Computed values

amorphous Ga-Zn oxide (Ga:Zn = 5:1), Ga atom (bonded to 4 O; 2.58 Å from the defect) at an O vacancy holding one H (charge +1; as H on metal; the missing O was bonded to 3 Ga; nearest metals Ga at 1.7 Å, Ga at 1.8 Å, Ga at 2.6 Å, Ga at 3.3 Å and Ga at 3.4 Å) by HSE06 on r2SCAN geometries (remark: such values missed their lab check; a learned potential made the glass; includes a lasting rearrangement of the glass) -> quadrupole coupling C_Q of ⁷¹Ga 19.8 MHz
amorphous In-Ga-Zn oxide (In:Ga:Zn = 2:3:1), Ga atom (bonded to 4 O at 1.80 to 1.90 Å), defect-free, quenched sample 8 by LAK on r2SCAN geometries (remark: such values missed their lab check; a learned potential made the glass; the sign means little, as η is near 1) -> quadrupole coupling C_Q of ⁷¹Ga 13.9 MHz
amorphous form of Ga2O3, Ga atom (bonded to 5 O; 2.58 Å from the defect) at interstitial H (charge -1; as H on metal; nearest metals Ga at 1.5 Å, Ga at 2.6 Å, Ga at 2.6 Å, Ga at 2.7 Å and Ga at 3.4 Å) by LAK on r2SCAN geometries (remark: such values missed their lab check; a learned potential made the glass; usually not the lowest form at this charge) -> quadrupole coupling C_Q of ⁷¹Ga 18.8 MHz
amorphous In-Ga-Zn oxide (In:Ga:Zn = 1:4:1), Ga atom (neighbours O at 1.84, 1.92, 1.95 and 2.11 Å; H at 1.66 Å; nearest metal Ga at 2.86 Å; 1.66 Å from the defect) at interstitial H (charge -1; as H on metal; nearest metals Ga at 1.7 Å, Zn at 1.9 Å, Ga at 2.5 Å, Ga at 2.6 Å and Ga at 3.2 Å) by LAK on r2SCAN geometries (remark: such values missed their lab check; a learned potential made the glass; usually not the lowest form at this charge) -> quadrupole coupling C_Q of ⁷¹Ga -20.6 MHz, field-gradient asymmetry η 0.59